Calculated properties

According to PBEsol, tetragonal Sr2PdLi in P4/mmm has a formation energy per atom of -0.24 eV per atom.

According to LDA, Hf2Co3NiSi4 in P-4m2 has a formation energy per atom of -0.85 eV per atom.

At the PET-MAD-S 1.6 (machine-learned potential) level, Be3Zn2CdSe3Te3 in Cm shows a formation energy per atom of -0.57 eV per atom.

According to RPA@r2SCAN, cubic Y2AuIr in Fm-3m (remark: doubtful: it includes the strain energy of another functional's geometry) has a formation energy per atom of -0.85 eV per atom.

At the r2SCAN level, trigonal Ta2Nb2CN in P3m1 shows a formation energy per atom of -0.82 eV per atom.

According to vdW-DF-cx, Sr4Zr4O11 in Amm2 (remark: doubtful: it includes the strain energy of another functional's geometry) has a formation energy per atom of -3.50 eV per atom.

At the MACE-MPA-0 (machine-learned potential) level, rhombohedral Ta2Cr3Fe in R-3m shows a formation energy per atom of -0.12 eV per atom.

At the PBEsol+D3 level, rhombohedral SrLa2SnO6 in R-3 shows a formation energy per atom of -2.91 eV per atom.

According to SevenNet-l3i5 (machine-learned potential), trigonal Ge9Si7 in P3m1 has a formation energy per atom of 0.02 eV per atom.

At the r2SCAN level, tetragonal Ba2TaPbO6 in P4/mmm shows a formation energy per atom of -2.62 eV per atom.

According to SevenNet-l3i5 (machine-learned potential), monoclinic Cd4HfGeO8 in C2/m has a formation energy per atom of -1.67 eV per atom.

According to LDA, cubic HfAu4Zn in F-43m (remark: doubtful: it includes the strain energy of another functional's geometry) has a formation energy per atom of -0.03 eV per atom.

According to SevenNet-0 (machine-learned potential), rhombohedral TiGaCl6 in R-3 has a formation energy per atom of -1.33 eV per atom.

At the PBEsol level, rhombohedral ZrNb3Fe in R3m shows a formation energy per atom of 0.06 eV per atom.

At the PBEsol level, tetragonal FeCo4Al5 in P4/mmm shows a formation energy per atom of -0.58 eV per atom.

At the PET-OMat-S (machine-learned potential) level, tetragonal Fe3CoPdNi in P4mm shows a formation energy per atom of 0.02 eV per atom.

At the rev-vdW-DF2 level, hexagonal ZrNbGa4 in P6/mmm (remark: doubtful: it includes the strain energy of another functional's geometry) shows a formation energy per atom of -0.23 eV per atom.

According to LDA, monoclinic Ge2HfCl7F in Cm (remark: doubtful: it includes the strain energy of another functional's geometry) has a formation energy per atom of -1.62 eV per atom.

According to HSE06, orthorhombic B4PNSb2 in Pmm2 (remark: doubtful: it includes the strain energy of another functional's geometry) has a formation energy per atom of 0.42 eV per atom.

According to rev-vdW-DF2, W4S6TeSe in P1 has a formation energy per atom of -0.79 eV per atom.

According to PET-OMat-S (machine-learned potential), orthorhombic VPd5 in Cmmm has a formation energy per atom of -0.23 eV per atom.

At the PBEsol level, CuAu-I-type PtMn (remark: doubtful: the run may have ended in a false, metastable or unconverged electronic or spin state) shows a formation energy per atom of -0.39 eV per atom.

At the HSE06 level, cubic CaV2O4 in Fd-3m (remark: doubtful: it includes the strain energy of another functional's geometry) shows a formation energy per atom of -2.75 eV per atom.

According to optB88-vdW, orthorhombic C3H5Br5NNb in Pna2_1 (remark: doubtful: it includes the strain energy of another functional's geometry) has a formation energy per atom of -0.57 eV per atom.

According to r2SCAN+rVV10, ZrSPo in Pnma has a formation energy per atom of -1.32 eV per atom.

According to r2SCAN, tetragonal CdBe2HgTe4 in I-42m has a formation energy per atom of -0.36 eV per atom.

According to BEEF-vdW, tetragonal UPS in P4/nmm has a formation energy per atom of -1.28 eV per atom.

According to PBEsol, triclinic HgGa2SSe3 in P1 has a formation energy per atom of -0.52 eV per atom.

At the r2SCAN level, rhombohedral TiTa3C3Si in R3m shows a formation energy per atom of -0.68 eV per atom.

According to LDA, trigonal TaMoSi2C4 in P3m1 (remark: doubtful: it includes the strain energy of another functional's geometry) has a formation energy per atom of 0.10 eV per atom.

According to N12, orthorhombic CdHgZn2S4 in Ama2 (remark: doubtful: it includes the strain energy of another functional's geometry) has a formation energy per atom of -0.52 eV per atom.

At the HSE06 level, tetragonal Sn3CGe2 in P-4m2 (remark: doubtful: it includes the strain energy of another functional's geometry) shows a formation energy per atom of 0.51 eV per atom.